Simulation summary

A (001)-oriented surface of monoclinic Sn3Se4 (space group C2/m) (18.6 Å thin film) was studied in DFT-HSE06, where its workfunction equals 5.12 eV.